Calculated properties

At the r2SCAN ΔSCF on r2SCAN+rVV10 geometries level, an F atom (bonded to C, and to Ti of the surface) of intact adsorbed CF3 on bare TiSi2 (001) substrate (C54 phase) (θ = 0.64 nm⁻²) (remark: not checked against measurements; the thin slab distorts; the surface is metastable, as it has a lower form) shows a F 1s BE shift (after adding the work function of the surface without adsorbates, reference: F attached to H in HF vapor) of -3.26 eV, a F 1s BE shift, initial-state part (adsorbate-free surface WF added, reference: F bonded to H in gas-phase HF) of 1.45 eV and a F 1s BE shift due to final-state effects, referenced to F bound to H in HF vapor (WF of the adsorbate-free surface added to the BE) of -4.71 eV.